Task: estimate the transition-state theory on rev-vdW-DF2//r2SCAN+rVV10 result for HfCl4 adsorbed on clean copper (100) surface (supercell area of 1.01 nm²) (remark: this method missed its lab check on desorption).
Answer: activation energy of non-dissociative desorption at 250 °C (Arrhenius) 0.98 eV, log10 of the molecular desorption rate constant in s⁻¹ at 150 °C 5.3, log10 of the molecular desorption rate constant in s⁻¹ at 250 °C 7.6, log10 of the molecular desorption rate constant in s⁻¹ at 350 °C 9.1 and log10 of the molecular desorption rate constant in s⁻¹ at 450 °C 10.1

Task: estimate the HSE06-D3(BJ)//r2SCAN+rVV10 result for the etch step (*Si)2(*SiH)CF + HF(g) → (*Si)2CHF + *SiHF (HF breaking the C-Si dimer bond; C in place of the reacting Si atom) on Si(100)-2×1 with the dangling bond of every dimer atom saturated by one H (in-plane cell area of 1.18 nm²) (remark: r2SCAN+rVV10 missed its lab check on barriers).
Answer: reaction barrier measured from the adsorbed initial state 1.75 eV, ΔE‡ measured from the separated reactants 1.50 eV and back-reaction barrier 3.60 eV

Q: What does ωB97M-V//ωB97X-D3(BJ) give for gaseous MoCpCl(CO)3 (name: tricarbonylchloro(cyclopentadienyl)molybdenum)?
A: The Mo 4d character of the excess-electron orbital in the relaxed anion is 36 %, the C 2p character of the excess-electron orbital in the relaxed anion is 32 %, the Cl 3p character of the excess-electron orbital in the relaxed anion is 14 %, the O 2p character of the excess-electron orbital in the relaxed anion is 11 % and the rms radius of the anion orbital holding the extra electron after geometry relaxation is 2.3 Å.

Q: What does ωB97X-D3(BJ) give for the transition state of the gas-phase ligand exchange Ru(C2H5)Cp(CO)2 + AlH3 → RuHCp(CO)2 + AlH2(C2H5) (on the singlet potential energy surface)?
A: The bond-forming Al···C distance is 2.09 Å and the Mayer bond order of the developing aluminum–carbon bond is 0.74.

Q: What does r2SCAN+rVV10 give for Si(Hf) substitutional point defect at the 180° domain wall with (100) wall plane in FE orthorhombic Pca2_1 HfO2 (defect at (0.5, 0, 0.5) of the nonpolar prototype cell, charge state 0, one per 51 Å² of a wall that preserves the tetragonal pattern and polar-layer registry and moves with each O staying in its cation tetrahedron) (remark: not checked against measurements; the wall slides freely from some places; the fixed cell favours places midway through a step; depends on the cell's width; a well on the path isn't counted)?
A: The overall migration barrier of the domain wall past the defect in the easier direction is 1.635 eV and the highest overall energy barrier for domain-wall motion past the defect in the harder direction is 1.636 eV.

Task: estimate the r2SCAN+rVV10 result for free-standing monolayer h-BN with a four-atom hole (one N and its three neighbours) whose 6 rim atoms are O-substituted, plus one adsorbed In atom (saddle-point geometry for through-sheet diffusion).
Answer: magnitude of z relative to the sheet midplane 0.00 Å, QB(In) 0.12 e, μ_In (Hirshfeld) 0.71 μ_B, net magnetic moment (spin) 1 μ_B, minimum In–O separation 2.61 Å and minimum In–B separation 2.98 Å

Task: estimate the DFT-r2SCAN result for the silicon self-interstitial (Si_i) in zinc blende SiGe (an ordered alloy, charge 0, atom: Ge with 4 Si at 2.39 to 2.58 Å and 1 Ge at 2.63 Å, bonded to the defect's own Ge) (remark: leaves out electrons in basins with no nucleus).
Answer: net Bader charge on Ge in the ground state -0.37 e and Δq_Bader(Ge) relative to the pristine bulk -0.02 e

Q: What does rev-vdW-DF2 give for the reaction HI* → H* + I* on Al-terminated θ-CuAl2(001) precovered with 10.9 F per nm² (A = 1.46 nm²) (remark: this method missed its lab check on clean surfaces' barriers; the layer has a lower arrangement that the search missed; the surface itself rearranges; counts from the reactant's rearranged layer; the top may be too high, as its layer is in a higher form than the reactant's; the search may have missed a lower arrangement of the layer; may include a further rebuilding of the surface; only an estimate, as no saddle converged; the top lies below the separated reactants or products)?
A: The transition-state destabilisation relative to the clean surface, both energies referenced to the gas (positive = less stable) is 0.22 eV.

Q: What does DFT-r2SCAN give for the symmetric tilt boundary on the (30-31) plane of hcp zirconium, rotation axis [1-210] (remark: this method missed its lab check; a lower structure may exist; may depend on the cell's size)?
A: The grain boundary energy (γgb) is 0.547 J m⁻² and the excess volume per unit interface area is 0.06 Å.

Q: What does r2SCAN on r2SCAN+rVV10 geometries give for a C atom (bonded to 2 H and C, and to 2 Ru of the surface) of intact adsorbed C2H4 on RuAl(110) (clean surface) (coverage 1.00 × 10¹⁴ cm⁻²)?
A: The net Bader charge of the carbon atom in the ground state is -0.38 e, the Bader charge on C in the core-hole state, including the charge of the hole is -1.26 e and the adsorbate Bader electron gain in the core-hole state (overstates charge transfer) is 0.72.

Q: What does DFT-r2SCAN give for magnesium on the gallium site (Mg_Ga) in GaN (ground-state structure at each charge state q) (remark: not checked against measurements)?
A: The (0/−) level relative to the valence band maximum is 0.17 eV, the pressure coefficient of the energy separation from the VBM up to the (0/-1) level is 1 meV/GPa and the d[EC − ε(0/-1)]/dP is 34 meV/GPa.
Measurements on GaN (P63mc) find a defect level above the valence band of 0.22 eV (for Mg, acceptor).

Task: estimate the ωB97M-V//ωB97X-D3(BJ) result for gaseous LaCl (name: lanthanum monochloride) (remark: a ground state's spin is unsure; spin-contaminated; not a one-electron transition, so may not be a spectrum's first strong band).
Answer: La(6s) character of the hole left by vertical ionisation 73 %, La(5d) character of the hole left by vertical ionisation 21 %, contribution from outside the free atoms' occupied shells to the orbital emptied by vertical ionisation 5 % and root-mean-square (RMS) radius of the orbital from which the electron is removed in vertical ionization 2.3 Å

Task: estimate the B2GP-PLYP-D3(BJ)//ωB97X-D3(BJ) result for gaseous TaEtCl (name: chloro(ethyl)tantalum) (remark: a ground state's spin is unsure).
Answer: change in electronic energy from doublet to quartet 0.15 eV

Q: What does DFT-r2SCAN give for F at the (10-12)[1-210] symmetric tilt grain boundary in hcp Ru (one solute atom per 0.69 nm²) (remark: only its sign was checked against measurements)?
A: The Rice-Wang change in work of separation per solute atom, solute left in its as-cleaved position (negative if embrittling) is -2.88 eV and the ΔW_sep per unit area, no solute redistribution after cleavage is -0.67 J m⁻².

Q: What does r2SCAN+rVV10//rev-vdW-DF2 give for the reaction (EtCp)* + O* → cyclo[C(CHCH3)CHCHCHCH]* + OH* on Mo(110) (remark: the same calculation in rev-vdW-DF2 missed its lab check)?
A: The reaction barrier referenced to the separately adsorbed reactants is 1.13 eV.

Q: What does RPBE + transition-state theory with r2SCAN vibrations give for Hf2Si (I4/mcm, #140) (Si excess of 0.2 at.%) (remark: the same calculation in r2SCAN missed its lab check on diffusion in compounds; a lower path may exist)?
A: The local Arrhenius slope −kB ∂ln D/∂(1/T) at 300 °C for net-transport, non-tracer D of Si within the basal plane is 4.23 eV, the log10 of the mass-transport (not tracer) diffusion coefficient of Si in cm²/s at 100 °C in the basal plane is -58.7, the log10 of the mass-transport (not tracer) diffusion coefficient of Si in cm²/s at 300 °C in the basal plane is -38.8 and the log10 of the mass-transport (not tracer) diffusion coefficient of Si in cm²/s at 400 °C in the basal plane is -33.3.

Task: estimate the r2SCAN + spin-orbit coupling result for ullmannite-type PdSbS (structure optimized with r2SCAN).
Answer: ρ₀λ product (constant mean free path approximation) 34.5 ×10⁻¹⁶ Ω m²

Task: estimate the r2SCAN+rVV10 result for the reaction [C4H12NSi]* + Ru(tmm)(CO)3 → [C4H12NSi]Ru(tmm)(CO)2* + CO (Ru(tmm)(CO)3 = tricarbonyl(trimethylenemethane)ruthenium) at a full inhibitor layer of bis(dimethylamino)dimethylsilane (bound by SiMe2(NMe2)2 + H* → SiC4H12N* + C2H7N; 1.4 per nm²), less one molecule per cell, on Cu2O(100) with 5.6 bridging OH/nm² (model of native copper oxide) (supercell area of 1.43 nm²) (remark: not checked against measurements).
Answer: reaction energy to the adsorbed products, relative to the separated reactants 0.50 eV and reaction energy from the separated reactants to the separated products 0.88 eV

Task: estimate the TASK on r2SCAN geometries result for Ga-doped Si (Fd-3m, 2.3×10²⁰ cm⁻³, 0.463 at.% substitutional Ga) (regularly spaced neutral dopants, constrained to the pristine r2SCAN cell, no SO coupling) (remark: the same calculation in HSE06 missed its lab check).
Answer: calculated doped-minus-undoped band gap difference using the host-like band edges -0.038 eV

Task: estimate the HSE06 ΔSCF on r2SCAN+rVV10 geometries result for an F atom (bonded to C; one of 6 alike) of intact adsorbed hexafluoroacetylacetone (enol) on fluorinated monoclinic HfO2(-111) surface (18.3 F/nm²) (coverage 0.76 × 10¹⁴ cm⁻²) (remark: its lab check passed, but had no case like this; the surface is metastable, as it has a lower form; a bond of the surface opens).
Answer: BE(F 1s) relative to E_vac of the surface prior to adsorption (single-line experimental calibration) 694.44 eV

Task: estimate the harmonic transition-state theory on rev-vdW-DF2 result for the reaction cyclo[C(CH2CH3)(SiI)CHCHCHCH]* → (EtCp)* + SiI* on Si-terminated NiSi2(111) (remark: this method missed its lab check on barriers).
Answer: lg(k_fwd/s⁻¹) at 200 °C 6.6, lg(k_fwd/s⁻¹) at 300 °C 7.9, lg(k_fwd/s⁻¹) at 400 °C 8.8 and lg(k_rev/s⁻¹) at 300 °C, site-normalised, unit coverages 7.2

Task: estimate the DFT-r2SCAN result for interstitial hydrogen in amorphous gallium zinc oxide (Ga:Zn = 1:1) (Δμ = 0 relative to ½H2, EF = CBM, sample 1 with 162 atoms) (remark: a learned potential made the glass; the activation energy is too high, to judge by measurements).
Answer: formation plus migration energy for long-range diffusion, from the lowest-energy site, charge state +1 0.60 eV

Q: What does transition-state theory on rev-vdW-DF2//r2SCAN+rVV10 give for the reaction [C7H5O2]* + HfCl4 → Cl* + [C7H5O2]HfCl3 at a full inhibitor layer of benzoic acid (bound by PhCOOH + NH2* → C7H5O2* + NH3; 4.3 per nm²) on a-Si3N4 slab terminated by NH2 (4.3 nm⁻²) and NH (4.3 nm⁻²) (1.16 nm² supercell, gas pressure 10 Pa) (remark: not checked against measurements; a higher saddle may lie on the way; its edge-sharing tetrahedra may be unusually reactive; one patch of a glass that a learned potential made; the slab has a lower form; with estimated vibrations)?
A: The Arrhenius activation energy for reaction from the adsorbed state (250 °C) is 2.81 eV, the base-10 logarithm of the unimolecular rate constant from the adsorbed state in s⁻¹ at 250 °C is -16.3, the log10 of the backward rate constant (s⁻¹) at 250 °C is -3.8 and the base-10 logarithm of the reactive sticking coefficient, 250 °C is -30.7.

Q: What does DFT-r2SCAN give for an O atom (bonded to 2 In and 2 Zn; 3.74 Å from the defect) at an O vacancy holding two H (charge 0; as two H on metals; the missing O was bonded to 3 In and 1 Zn; nearest metals In at 2.1 Å, Zn at 2.3 Å, In at 2.5 Å, In at 2.6 Å and Zn at 3.4 Å) in amorphous 1:1:2 indium-gallium-zinc oxide (remark: not checked against measurements; a learned potential made the glass; includes a lasting rearrangement of the glass; with the core hole its sign may differ)?
A: The initial-state O 1s core-level shift (CLS) from the mean O binding energy in the defect-free film is 0.44 eV and the initial-state O 1s core-level shift (CLS) from the same atom's binding energy in the pristine structure is 0.18 eV.

Q: What does DFT-r2SCAN give for an O-vacancy defect near the SiO2–4H-SiC(1-100) interface (2-coordinated site (all Si) in amorphous SiO2, 4.6 Å away from interface 2) (remark: one site in one model; the same calculation in HSE06 missed its lab check)?
A: The position of the +1/0 charge transition level relative to the valence-band maximum of 4H-SiC is 1.76 eV.

Task: estimate the PBEsol on r2SCAN+rVV10 geometries result for La substituting for Hf paired with an O vacancy at the 180° domain wall on (010) in polar orthorhombic (Pca2₁) HfO2 (opposite sign of tetragonal distortion in the two domains, no polar-layer offset, local Pbca structure, defect of charge +1 at fractional coordinates (0, 0, 0) and (0.25, -0.25, -0.25) of the paraelectric parent, 3-coordinated oxygen site, wall area 53 Å² per defect) (remark: not checked against measurements; the defect's form is only metastable; uncorrected for its images' field, which can attract the wall; the defect changes its form as the wall passes).
Answer: abs(ΔE) between the two domains 0.286 eV

Task: estimate the ωB97M-V//ωB97X-D3(BJ) result for the gas-phase dissociation Ta(NtBu)Cl⁻ → TaCl + NtBu⁻ (remark: not checked against measurements; includes a large, rough spin-orbit shift; a ground state's spin is unsure).
Answer: E_diss at 0 K 7.25 eV

Q: What does LAK on r2SCAN geometries give for an O atom (bonded to 1 Ga and 2 Zn; 3.67 Å from the defect) at interstitial H (charge -1; as a hydroxyl; nearest metals Zn at 2.5 Å, In at 2.9 Å, Ga at 3.3 Å, Ga at 3.4 Å and Zn at 3.6 Å) in amorphous InGaZnO4 of low density (4.75 g/cm³) (remark: such values missed their lab check; a learned potential made the glass; it may ionize in a larger cell; metals trap two of the electrons, and in HSE06 such forms are almost never as stable as charge +1)?
A: The ¹⁷O NMR quadrupolar coupling parameter C_Q is 4.06 MHz.

Task: estimate the ωB97M-V//ωB97X-D3(BJ) result for gaseous CHClBrI (name: bromochloroiodomethane).
Answer: I(5p) character of the hole left by vertical ionisation 83 %, Br(4p) character of the hole left by vertical ionisation 14 % and root-mean-square (RMS) radius of the orbital from which the electron is removed in vertical ionization 1.9 Å

Task: estimate the HSE06 on r2SCAN geometries result for an H atom (neighbours In at 1.87 Å (which has 5 O), In at 2.09 Å (5 O); nearest O at 2.67 and 2.72 Å) at an O vacancy holding two H (charge +2; as one H on metal and a hydroxyl; the missing O was bonded to 3 In; nearest metals In at 2.0 Å, In at 2.3 Å, In at 2.6 Å, In at 2.9 Å and In at 3.3 Å) in amorphous 5:1:6 indium-gallium-zinc oxide (remark: such values missed their lab check, which had only other elements; a learned potential made the glass).
Answer: quadrupolar coupling C_Q(²H) 0.054 MHz and EFG asymmetry parameter η 0.15

Task: estimate the ωB97M-V//ωB97X-D3(BJ) result for the gas-phase dissociative electron attachment e⁻ + La(iPr-fmd) → La + iPr-fmd⁻ (iPr-fmd: N,N'-diisopropylformamidinato) (remark: not checked against measurements; a ground state's spin is unsure; an atom's spin-orbit lowering may be too small).
Answer: reaction threshold energy from thermochemistry at 0 K 2.54 eV

Q: What does DFT-HSE06 give for iron on the zirconium site (Fe_Zr) in baddeleyite (ZrO2) (charge 0, spin 2, about C1 symmetry, nucleus: O with 1 Fe at 2.03 Å and 2 Zr at 2.08 to 2.14 Å, 2.03 Å from the atom with the most spin) (remark: the ground state is unsure)?
A: The ¹⁷O principal hyperfine coupling constant (smallest in magnitude) is -14.0 MHz, the ¹⁷O A-tensor eigenvalue of intermediate magnitude is -16.3 MHz, the oxygen-17 hyperfine interaction tensor eigenvalue farthest from zero is -27.5 MHz and the core-polarisation term of the isotropic ¹⁷O HFCC is 5.25 MHz.